{"formula": "Sn8Ni9Hf8", "sg": "No. 115", "case": "O_i center", "xc": "DFT (r2SCAN)", "binding energy of one added O atom [eV]": 2.29, "volume that one added O atom takes up [Å³]": 9.3, "change of the cell's net moment with one O atom added [μB]": 0.00}